DFT results

According to MS2, In6AlGaSb8 in Amm2 (remark: doubtful: it includes the strain energy of another functional's geometry) has an enthalpy of mixing ΔH$_{mix}$ from the I$\bar{4}$2m end members In$_3$GaSb$_4$ and In$_3$AlSb$_4$ of 0.297 meV per atom.